First-principles data

binary-encounter-Bethe (BEB) theory on G0W0 levels//ωB97X-D3(BJ) run on gaseous ReI, name: rhenium monoiodide (remark: not checked against measurements; a ground state's spin is unsure) finished: total electron ionization cross section at 8 eV = 0.0600 Å², total electron ionization cross section at 10 eV = 0.657 Å², total electron ionization cross section at 12 eV = 2.05 Å², total electron ionization cross section at 15 eV = 4.48 Å², total electron ionization cross section at 20 eV = 7.40 Å², total electron ionization cross section at 30 eV = 10.6 Å²